With GGA-PBEsol, we obtain for the hafnium titanium silicide HfTiSi2 in P21/m, #11 a formation energy from the elements of -0.8 eV/atom.